Calculated properties

ordered Ga0.5Al0.5P, (11-20) slab, thickness ≈ 8 Å, indexed as {110} in the underlying cubic cell, Sb substituted for the outermost P by DFT (PBE) → EA 4.05 eV
3R-copper indium oxide, cadmium substituting for indium (CdIn), sublattice concentration 1/7 by MACE-MPA-0+D3(BJ) (machine-learned potential) → substitutional energy 1.45 eV